Simulation summary

formula	case	functional	remark	result
α-cristobalite SiO₂(101) surface with 4.9 single silanol groups per nm²	band of the Si-O stretch of OH bonded to Hf and Si (one mode per cell) at the reacting site before the step O-HfCl3* + N2H4 → O-HfCl2(NHNH2)* + HCl (earlier: HfCl4 binds at O-H and loses Cl as HCl), lateral cell size 1.6 nm²	PBEsol	-	mean length of the stretching bonds 1.685 Å
hydroxylated (1̄11) surface of monoclinic HfO₂ with 2.3 terminal OH/nm² and 2.3 bridging OH/nm²	band of the symmetric C-H stretch of CH3 bonded to In (2 modes per cell) at the reacting site after the step O-H* + InMe3 → O-InMe2* + CH4, lateral cell size 1.3 nm²	PBEsol	another conformer than in r2SCAN+rVV10; the product may have lower forms	mean length of the stretching bonds 1.102 Å
clean amorphous InGaZnO₄ surface	band of the symmetric Zn-O stretch of O bonded to Al and three Zn (mixed with the motion of the slab's own bonds; one mode per cell) at the reacting site before the step AlMe2* → AlMe* + Me* (earlier: AlMe3 monomer dissociates at its bond to Me), lateral cell size 1.2 nm²	r2SCAN+rVV10	one small patch, and a learned potential made the glass	mean length of the stretching bonds 1.980 Å; Cartesian force constant between the bond's two atoms (along the bond) 6.8 eV/Å²
otherwise H-covered Si(110)	band of the Si-Cl stretch of Cl bonded to Si (mixed with the motion of the slab's own bonds; one mode per cell) at the reacting site after the step GaCl3(g) → GaCl2* + Cl* (at two bonded surface atoms (bare Si and bare Si)), 1.3 nm² cell	rev-vdW-DF2	the product may have lower forms	mean length of the stretching bonds 2.109 Å